DFT results

Within optB88-vdW, Al4CuCoTi4 (P4mm) (superlattice period 2 + 2) is found to have an average DOS within approximately ±0.4 eV of the Fermi level of 0.783 states/eV per atom.
Within rev-vdW-DF2, B2 AlPd (Pm-3m) is found to have a calculated bandgap of 0.00 eV.